{"formula": "rutile-type TiO2 with 1 substitutional Pb on the Ti sublattice and 2 interstitial H per 16-formula-unit cell", "case": "lowest arrangement found, stress-free, space group P1, the ideal rutile cell's axes a ≤ b", "xc": "DFT (PBEsol)", "remark": "not checked against measurements; the rutile cell can't hold a distortion that may lower it; undoped rutile TiO2 comes out much too soft; includes local shifts around the defects", "mean polar off-centring of titanium along the a axis [angstrom]": 0.009, "average polar displacement of Ti along b [angstrom]": 0.038, "average Ti polar off-centering along c [angstrom]": 0.011}